DFT results

A (10-10) film of niobium nitride (NbN) (approximately 8 Å thick, with Ta on the outermost Nb sites) was studied in r2SCAN+SOC, where its vacuum work function equals 4.07 eV.